DFT results

With rev-vdW-DF2, we obtain for the reaction COOH* → CO* + OH* on Ir(111) (remark: not checked against measurements) a ΔE_rxn (species adsorbed separately) of -0.25 eV.